Computed values

rhombohedral LiCuFBr (space group R3m, rhombohedral); DFT (PBE); lowest optical phonon at the zone centre (negative if imaginary): 48.09 cm⁻¹
alpha-cristobalite GeO₂; DFT (r2SCAN); lowest optical phonon at the zone centre (negative if imaginary): 71.92 cm⁻¹